interface of GaSb with In0.25Al0.375Ga0.375Sb on GaSb(001)
functional: HSE06 + spin-orbit coupling
conduction-band offset (In0.25Al0.375Ga0.375Sb minus GaSb): 0.267 eV
valence-band offset (GaSb minus In0.25Al0.375Ga0.375Sb): 0.076 eV
calculated energy gap of GaSb: 0.589 eV
calculated energy gap of In0.25Al0.375Ga0.375Sb: 0.932 eV

interface of AlGaAs (Al content 18.75%) with GaAs on Al0.0625Ga0.9375As(001)
functional: HSE06 + spin-orbit coupling
conduction-band offset (GaAs minus Al0.1875Ga0.8125As): -0.119 eV
valence-band offset (Al0.1875Ga0.8125As minus GaAs): -0.113 eV
calculated energy gap of Al0.1875Ga0.8125As: 1.534 eV
calculated energy gap of GaAs: 1.302 eV

interface of In0.5Ga0.5As0.75Sb0.25 with InGaAs (In content 75%) on InP(001)
functional: HSE06 + spin-orbit coupling
conduction-band offset (In0.75Ga0.25As minus In0.5Ga0.5As0.75Sb0.25): -0.228 eV
valence-band offset (In0.5Ga0.5As0.75Sb0.25 minus In0.75Ga0.25As): 0.243 eV
calculated energy gap of In0.5Ga0.5As0.75Sb0.25: 0.433 eV
calculated energy gap of In0.75Ga0.25As: 0.448 eV

interface of GaAsSb (Sb content 75%) with InAlSb (In content 12.5%) on InAs(110)
functional: HSE06 + spin-orbit coupling
conduction-band offset (In0.125Al0.875Sb minus GaAs0.25Sb0.75): 0.655 eV
valence-band offset (GaAs0.25Sb0.75 minus In0.125Al0.875Sb): 0.195 eV
calculated energy gap of GaAs0.25Sb0.75: 0.314 eV
calculated energy gap of In0.125Al0.875Sb: 1.164 eV

interface of InGaAs (In content 6.25%) with InAlAs (In content 18.75%) on In0.25Ga0.75As(001)
functional: HSE06 + spin-orbit coupling
conduction-band offset (In0.1875Al0.8125As minus In0.0625Ga0.9375As): 0.461 eV
valence-band offset (In0.0625Ga0.9375As minus In0.1875Al0.8125As): 0.513 eV
calculated energy gap of In0.0625Ga0.9375As: 0.973 eV
calculated energy gap of In0.1875Al0.8125As: 1.947 eV

InAs0.9375Sb0.0625/In0.8125Ga0.1875As on GaSb(001)
functional: HSE06 + spin-orbit coupling
conduction-band offset (In0.8125Ga0.1875As minus InAs0.9375Sb0.0625): 0.014 eV
valence-band offset (InAs0.9375Sb0.0625 minus In0.8125Ga0.1875As): -0.001 eV
calculated energy gap of InAs0.9375Sb0.0625: 0.208 eV
calculated energy gap of In0.8125Ga0.1875As: 0.221 eV

interface of InAlSb (In content 18.75%) with GaSb on GaSb(001)
functional: HSE06 + spin-orbit coupling
conduction-band offset (GaSb minus In0.1875Al0.8125Sb): -0.415 eV
valence-band offset (In0.1875Al0.8125Sb minus GaSb): -0.303 eV
calculated energy gap of In0.1875Al0.8125Sb: 1.307 eV
calculated energy gap of GaSb: 0.589 eV

interface of GaAsP (P content 37.5%) with In0.1875Al0.375Ga0.4375P on GaAs(001)
functional: HSE06 + spin-orbit coupling
conduction-band offset (In0.1875Al0.375Ga0.4375P minus GaAs0.625P0.375): -0.114 eV
valence-band offset (GaAs0.625P0.375 minus In0.1875Al0.375Ga0.4375P): 0.480 eV
calculated energy gap of GaAs0.625P0.375: 1.605 eV
calculated energy gap of In0.1875Al0.375Ga0.4375P: 1.971 eV

interface of InAsP (P content 6.25%) with InAlP (In content 81.25%) on InP(001)
functional: HSE06 + spin-orbit coupling
conduction-band offset (In0.8125Al0.1875P minus InAs0.9375P0.0625): 0.687 eV
valence-band offset (InAs0.9375P0.0625 minus In0.8125Al0.1875P): 0.600 eV
calculated energy gap of InAs0.9375P0.0625: 0.388 eV
calculated energy gap of In0.8125Al0.1875P: 1.676 eV

interface of Al0.3125Ga0.6875As0.75Sb0.25 with InGaAs (In content 62.5%) on InP(001)
functional: HSE06 + spin-orbit coupling
conduction-band offset (In0.625Ga0.375As minus Al0.3125Ga0.6875As0.75Sb0.25): -0.642 eV
valence-band offset (Al0.3125Ga0.6875As0.75Sb0.25 minus In0.625Ga0.375As): 0.128 eV
calculated energy gap of Al0.3125Ga0.6875As0.75Sb0.25: 1.049 eV
calculated energy gap of In0.625Ga0.375As: 0.536 eV

interface of GaSb with AlGaSb (Al content 18.75%) on InAs(001)
functional: HSE06 + spin-orbit coupling
conduction-band offset (Al0.1875Ga0.8125Sb minus GaSb): 0.120 eV
valence-band offset (GaSb minus Al0.1875Ga0.8125Sb): 0.080 eV
calculated energy gap of GaSb: 0.610 eV
calculated energy gap of Al0.1875Ga0.8125Sb: 0.810 eV

interface of GaAsSb (Sb content 25%) with GaAsSb (Sb content 37.5%) on InP(001)
functional: HSE06 + spin-orbit coupling
conduction-band offset (GaAs0.625Sb0.375 minus GaAs0.75Sb0.25): 0.089 eV
valence-band offset (GaAs0.75Sb0.25 minus GaAs0.625Sb0.375): -0.053 eV
calculated energy gap of GaAs0.75Sb0.25: 0.600 eV
calculated energy gap of GaAs0.625Sb0.375: 0.637 eV

interface of HgZnS (Hg content 56.25%) with ZnSeTe (Te content 25%) on GaAs(001)
functional: HSE06 + spin-orbit coupling
conduction-band offset (ZnSe0.75Te0.25 minus Hg0.5625Zn0.4375S): 1.182 eV
valence-band offset (Hg0.5625Zn0.4375S minus ZnSe0.75Te0.25): -0.651 eV
calculated energy gap of Hg0.5625Zn0.4375S: 1.402 eV
calculated energy gap of ZnSe0.75Te0.25: 1.932 eV

interface of LaAl0.25Y0.75O3 with BaSnO3 on LaAl0.25Y0.75O3(001)
functional: a dielectric-dependent hybrid + spin-orbit coupling
remark: this method failed a lab check: barrier for electrons
conduction-band offset (BaSnO3 minus LaAl0.25Y0.75O3): -3.981 eV

GaAs0.3125P0.6875/Al0.375Ga0.625P on GaP(110)
functional: HSE06 + spin-orbit coupling
conduction-band offset (Al0.375Ga0.625P minus GaAs0.3125P0.6875): -0.168 eV
valence-band offset (GaAs0.3125P0.6875 minus Al0.375Ga0.625P): 0.500 eV
calculated energy gap of GaAs0.3125P0.6875: 1.878 eV
calculated energy gap of Al0.375Ga0.625P: 2.210 eV

β-Al0.25Ga1.75O3/β-AlGaO3 on β-Al0.25Ga1.75O3(−201)
functional: a dielectric-dependent hybrid + spin-orbit coupling
conduction-band offset (β-AlGaO3 minus β-Al0.25Ga1.75O3): 0.712 eV
calculated energy gap of β-Al0.25Ga1.75O3: 5.306 eV
calculated energy gap of β-AlGaO3: 6.143 eV

interface of AlAsP (P content 18.75%) with Ge on GaAs(110)
functional: HSE06 + spin-orbit coupling
remark: this method failed a lab check: barrier for electrons
conduction-band offset (Ge minus AlAs0.8125P0.1875): 0.063 eV

interface of LaAl0.5Lu0.5O3 with AgNbO3 on BaTiO3(001)
functional: a dielectric-dependent hybrid + spin-orbit coupling
remark: this method failed a lab check: barrier for electrons
conduction-band offset (AgNbO3 minus LaAl0.5Lu0.5O3): -3.593 eV

Zn0.5625Cd0.4375S0.3125Se0.6875/ZnSe on GaAs(001)
functional: HSE06 + spin-orbit coupling
conduction-band offset (ZnSe minus Zn0.5625Cd0.4375S0.3125Se0.6875): 0.428 eV
valence-band offset (Zn0.5625Cd0.4375S0.3125Se0.6875 minus ZnSe): -0.078 eV
calculated energy gap of Zn0.5625Cd0.4375S0.3125Se0.6875: 1.968 eV
calculated energy gap of ZnSe: 2.318 eV

Hg0.625Cd0.375Se/Cd0.1875Mg0.8125Se0.9375Te0.0625 on ZnTe(001)
functional: HSE06 + spin-orbit coupling
conduction-band offset (Cd0.1875Mg0.8125Se0.9375Te0.0625 minus Hg0.625Cd0.375Se): 1.723 eV
valence-band offset (Hg0.625Cd0.375Se minus Cd0.1875Mg0.8125Se0.9375Te0.0625): 0.710 eV
calculated energy gap of Hg0.625Cd0.375Se: 0.285 eV
calculated energy gap of Cd0.1875Mg0.8125Se0.9375Te0.0625: 2.718 eV

interface of CdMgS (Cd content 12.5%) with ZnSe on GaAs(001)
functional: HSE06 + spin-orbit coupling
conduction-band offset (ZnSe minus Cd0.125Mg0.875S): -0.324 eV
valence-band offset (Cd0.125Mg0.875S minus ZnSe): -1.408 eV
calculated energy gap of Cd0.125Mg0.875S: 4.050 eV
calculated energy gap of ZnSe: 2.318 eV

interface of ZnCdTe (Zn content 62.5%) with Hg0.125Mg0.875Se0.4375Te0.5625 on GaSb(001)
functional: HSE06 + spin-orbit coupling
conduction-band offset (Hg0.125Mg0.875Se0.4375Te0.5625 minus Zn0.625Cd0.375Te): -0.075 eV
valence-band offset (Zn0.625Cd0.375Te minus Hg0.125Mg0.875Se0.4375Te0.5625): 0.748 eV
calculated energy gap of Zn0.625Cd0.375Te: 1.615 eV
calculated energy gap of Hg0.125Mg0.875Se0.4375Te0.5625: 2.288 eV

interface of AlGaSb (Al content 93.75%) with GaSb on Al0.9375Ga0.0625Sb(001)
functional: HSE06 + spin-orbit coupling
conduction-band offset (GaSb minus Al0.9375Ga0.0625Sb): -0.546 eV
valence-band offset (Al0.9375Ga0.0625Sb minus GaSb): -0.481 eV
calculated energy gap of Al0.9375Ga0.0625Sb: 1.503 eV
calculated energy gap of GaSb: 0.477 eV

interface of In0.5Ga0.5As0.8125P0.1875 with InGaAs (In content 50%) on InP(001)
functional: HSE06 + spin-orbit coupling
conduction-band offset (In0.5Ga0.5As minus In0.5Ga0.5As0.8125P0.1875): -0.096 eV
valence-band offset (In0.5Ga0.5As0.8125P0.1875 minus In0.5Ga0.5As): -0.041 eV
calculated energy gap of In0.5Ga0.5As0.8125P0.1875: 0.789 eV
calculated energy gap of In0.5Ga0.5As: 0.652 eV

β-Al0.25In0.25Ga1.5O3/β-Al1.25Ga0.75O3 on β-Ga2O3(010)
functional: a dielectric-dependent hybrid + spin-orbit coupling
conduction-band offset (β-Al1.25Ga0.75O3 minus β-Al0.25In0.25Ga1.5O3): 1.297 eV
calculated energy gap of β-Al0.25In0.25Ga1.5O3: 5.016 eV
calculated energy gap of β-Al1.25Ga0.75O3: 6.367 eV

interface of BaZr0.75Sn0.25O3 with YLuO3 on BaZr0.75Sn0.25O3(001)
functional: a dielectric-dependent hybrid + spin-orbit coupling
remark: this method failed a lab check: barrier for electrons
conduction-band offset (YLuO3 minus BaZr0.75Sn0.25O3): 1.278 eV

GaSb/In0.125Al0.1875Ga0.6875Sb on GaSb(001)
functional: HSE06 + spin-orbit coupling
conduction-band offset (In0.125Al0.1875Ga0.6875Sb minus GaSb): 0.093 eV
valence-band offset (GaSb minus In0.125Al0.1875Ga0.6875Sb): 0.035 eV
calculated energy gap of GaSb: 0.589 eV
calculated energy gap of In0.125Al0.1875Ga0.6875Sb: 0.717 eV

interface of GaPSb (Sb content 31.25%) with In0.0625Al0.25Ga0.6875As0.625P0.375 on GaAs(001)
functional: HSE06 + spin-orbit coupling
conduction-band offset (In0.0625Al0.25Ga0.6875As0.625P0.375 minus GaP0.6875Sb0.3125): -0.011 eV
valence-band offset (GaP0.6875Sb0.3125 minus In0.0625Al0.25Ga0.6875As0.625P0.375): 0.425 eV
calculated energy gap of GaP0.6875Sb0.3125: 1.456 eV
calculated energy gap of In0.0625Al0.25Ga0.6875As0.625P0.375: 1.870 eV

K0.5Ag0.5Ta0.5Sb0.5O3/YInO3 on YInO3(001)
functional: a dielectric-dependent hybrid + spin-orbit coupling
remark: this method failed a lab check: barrier for electrons
conduction-band offset (YInO3 minus K0.5Ag0.5Ta0.5Sb0.5O3): 0.433 eV

interface of LaAl0.25Sc0.75O3 with SrZr0.5Hf0.5O3 on SrZr0.5Hf0.5O3(001)
functional: a dielectric-dependent hybrid + spin-orbit coupling
remark: this method failed a lab check: barrier for electrons
conduction-band offset (SrZr0.5Hf0.5O3 minus LaAl0.25Sc0.75O3): -0.507 eV

interface of InAlP (In content 75%) with InGaAs (In content 25%) on In0.75Al0.25P(001)
functional: HSE06 + spin-orbit coupling
conduction-band offset (In0.25Ga0.75As minus In0.75Al0.25P): -0.517 eV
valence-band offset (In0.75Al0.25P minus In0.25Ga0.75As): -0.603 eV
calculated energy gap of In0.75Al0.25P: 1.963 eV
calculated energy gap of In0.25Ga0.75As: 0.843 eV

interface of AlGaAs (Al content 87.5%) with GeSn (Sn content 12.5%) on Ge(110)
functional: HSE06 + spin-orbit coupling
remark: this method failed a lab check: barrier for electrons
conduction-band offset (Ge0.875Sn0.125 minus Al0.875Ga0.125As): -0.259 eV